First-principles data

W replacing Ga, plus added H, near the interface of an amorphous Al₂O₃ layer on amorphous InGa₃Zn₂O₈, distance from interface 1 into the amorphous InGa₃Zn₂O₈: 0.6 Å by r2SCAN meta-GGA (remark: one site in one model; includes a wider rearrangement of the stack; the passivant doesn't stay bonded at the defect; binding against interstitial H probably comes from the glass's unlike sites, not an attraction; an unsure charge correction; not checked against measurements) -> E_bind (> 0 if bound) relative to interstitial H 5.5 Å into amorphous InGa₃Zn₂O₈, E_F at mid-gap (a-InGa₃Zn₂O₈) 1.49 eV